* O vacancy near the Al2O3/As-terminated In0.5Ga0.5As(001) interface, 3.0 Å into the amorphous Al2O3 from interface 2, the lower As-terminated (001) face of In0.5Ga0.5As against Al2O3, at a site bonded to 3 Al: r²SCAN (remark: one site in one model; shallow levels aren't counted; includes a wider rearrangement of the stack) charge state stable throughout the band gap of In0.5Ga0.5As 0.00 e